* Ru(0001) with one fcc-bound H atom per top-layer Ru atom, surface Ru atom (bonded to 2 H and 9 Ru; level with the adsorbate-free surface's top heavy atom; one of 3 alike) beside reacted HfCp(NMe2)3 (turned into C11H24HfN3 (with H from the slab, with no bond to the surface)), coverage = 0.99/nm2: r2SCAN ΔSCF on r2SCAN+rVV10 geometries (remark: its lab check passed, but had no case like this; other products may be lower) Ru 3d5/2 core-level binding energy relative to E<sub>F</sub> (calibrated against one experimental peak) 279.72 eV, Ru 3d5/2 CLS relative to the substrate component -0.28 eV, initial-state contribution to the Ru 3d5/2 core-level shift relative to the substrate peak -0.22 eV, final-state contribution to the Ru 3d5/2 core-level shift relative to the substrate peak -0.06 eV